First-principles data

According to r2SCAN on HSE06 geometries, the H interstitial paired with a Ga vacancy in beta-gallium(III) oxide (#12) (charge -1, spin 1/2, on the Ga site with 4 O at a mean 1.84 Å, about Cs symmetry, nucleus: Ga with 6 O at 1.95 to 2.05 Å, part of the defect, 3.66 Å from the atom with the most spin) has an e²qQ/h for ⁶⁹Ga of 18.0 MHz and an integrated spin magnetization in the atom's Voronoi volume of 0.000 electrons.